First-principles data

Compound  Symmetry  Case  Method  Remark  Result
In-Ga-Zn oxide (amorphous, 5:1:6 metal atomic ratio)  -  O atom (bonded to 2 In and 2 Zn; 3.31 Å from the defect) at interstitial H (charge +1; as a hydroxyl; nearest metals In at 2.5 Å, In at 2.7 Å, In at 2.7 Å, Zn at 2.8 Å and Zn at 3.0 Å)  DFT (r2SCAN)  not checked against measurements; a learned potential made the glass; without the cell's charged background, about 0.2 eV higher per unit of positive charge; with the core hole its sign may differ  initial-state O 1s core-level binding energy shift relative to the O average in the defect-free film -0.17 eV; initial-state oxygen 1s core-electron binding energy minus that of the same atom without the defect -0.32 eV
two-atom system of uncharged N and Cr in free space  -  state: lowest found, energy reference: free atoms  scalar-relativistic MP2  not checked against measurements  energy relative to the separated atoms at R = 1.4 Å -2.391 eV
a-InGaZnO4 (cooling rate 3 K/ps)  -  Zn atom (bonded to 4 O at 1.87 to 2.12 Å), defect-free, melt-quenched sample 5  LAK on r²SCAN geometries  such values missed their lab check; a learned potential made the glass  ⁶⁷Zn quadrupole coupling C_Q (eQV_zz/h) 29.4 MHz
quartz (SiO2)  P3221  Si-site As paired with Si-site P (AsSi–PSi), charge +1, spin 1/2, about C1 symmetry, nucleus: P with 4 O at 1.52 to 1.54 Å, part of the defect, 3.14 Å from the atom with the most spin  hybrid DFT (HSE06)  this charge is never the stable one; the isotropic part lacks core polarization  ³¹P HFC A_xx (principal value of smallest magnitude) 6.11 MHz; median-magnitude eigenvalue of A(³¹P) -9.48 MHz; largest-magnitude eigenvalue of A(³¹P) -10.4 MHz
IrSi(011) (axes b < a < c), Si-terminated, with an atomic N adlayer  -  lateral cell area: 1.57 nm²  RPBE//rev-vdW-DF2  not checked against measurements  average formation energy per adsorbate at a coverage of 0.6 nm⁻², relative to gas-phase N2 1.12 eV
the gas-phase dissociative electron attachment e⁻ + AsClBr → AsCl⁻ + Br  -  -  PBE0-D3(BJ)//ωB97X-D3(BJ)  not checked against measurements  thermochemical threshold at 0 K 1.45 eV
gas-phase dissociative ionization e⁻ + GeH3Et → GeH2Et⁺ + H + 2 e⁻  -  -  ωB97M-V//ωB97X-D3(BJ)  not checked against measurements  thermochemical threshold at 0 K 10.69 eV
TiO2:Mg (anatase, 1 Mg_Ti and 1 Mg_int in 16 formula units)  -  lowest-energy atomic arrangement found, Pmm2 after optimization at zero stress, referred to ideal anatase axes a ≤ b  r²SCAN+rVV10  not checked against measurements  cell length a 3.808 Å; unit-cell edge length b 3.834 Å; cell length c 9.429 Å; cell volume divided by the number of formula units 34.42 Å³
HfO2(-111) (monoclinic, clean surface)  -  C atom (in C5H7O2; bonded to H and 2 C) of reacted acetylacetone (enol) (split into C5H7O2 (on Hf) and H (on O)), θ = 0.76 nm⁻²  r²SCAN on r²SCAN+rVV10 geometries  other products may be lower  ground-state Bader charge of C 0.11 e; q_Bader(C) with the core hole (hole charge included) -1.25 e; adsorbate Bader electron gain in the core-hole state (overstates charge transfer) 0.16
the gas-phase reaction Zr(NH2)(NMe2)3 → Zr(NH2)(NMe2)2 + NMe2  -  -  CCSD(T)//PBE0-D3(BJ)  not checked against measurements  enthalpy of bond dissociation at 298 K 366.2 kJ/mol
isolated tungsten adatom on an unsupported 2H-WSe2 monolayer  -  -  hybrid DFT (HSE06)  the same atoms are lower as another defect; not checked against measurements  binding energy of the free neutral atom to the sheet (positive if bound) 1.12 eV
Al-terminated Al3Ta(110) surface with one Al atom at 4.0 Å depth replaced by O  -  O moves off-site on relaxation  r²SCAN+rVV10 on rescaled rev-vdW-DF2 geometries  the same calculation in rev-vdW-DF2 missed its lab check on pure metals  substitution energy ΔE_sub (O reservoir: H2O gas minus H2, Al reservoir: solid Al) 2.30 eV
amorphous In-Ga oxide (In:Ga = 2:1)  -  O atom (bonded to 3 In; 3.97 Å from the defect) at interstitial H (charge +1; as a hydroxyl; nearest metals Ga at 2.4 Å, In at 2.4 Å, Ga at 2.6 Å, Ga at 2.6 Å and In at 2.8 Å)  HSE06 on r²SCAN geometries  such values missed their lab check; a learned potential made the glass; includes a lasting rearrangement of the glass  ¹⁷O quadrupolar coupling constant C_Q -3.83 MHz
production of OH⁻ plus SnCl2 by dissociative attachment of a free electron to vapor-phase SnCl2(OH)  -  -  PBE0-D3(BJ)//ωB97X-D3(BJ)  not checked against measurements  thermochemical threshold at 0 K 0.24 eV
the reaction MoHF4* → MoF4* + H* on Mo(110)  -  -  rev-vdW-DF2  this method missed its lab check  barrier height from the adsorbed reactant to the transition state 0.03 eV
Ru(CH2C(CH)CH2) adsorbed on Ru(0001) precovered with 11.8 O per nm²  -  lateral cell area: 1.02 nm²  rev-vdW-DF2  -  shortest bond from adsorbate Ru to surface Ru 2.57 Å; shortest interfacial C–Ru bond, adsorbate C to surface Ru 2.06 Å; longest intra-adsorbate Ru-C bond length 2.18 Å; longest intra-adsorbate C-C bond length 1.47 Å